A surface Hf atom (bonded to 6 O, and to N of the adsorbate; 1.1 Å below the adsorbate-free surface's top heavy atom) beside the adsorbed product of the step O-Hf(C5H5)(NMe2)2* + H2O → O-Hf(C5H5)(NMe2)(OH)* + HNMe2 (earlier: HfCp(NMe2)3 binds at O-H and loses NMe2 as HNMe2) on hydroxylated (001) face of monoclinic-phase HfO2 bearing 7.6 bridging OH groups per square nanometer (surface coverage 0.95 nm⁻²) was studied in r²SCAN ΔSCF on r²SCAN+rVV10 geometries (remark: its lab check passed, but had no case like this; its calibration, in a metal, may not carry over; the product may have lower forms; less sure for a transition metal in a compound), where its core-level Hf 4f7/2 binding energy (from the vacuum level of the adsorbate-free surface, calibrated to one measured line) equals 21.53 eV.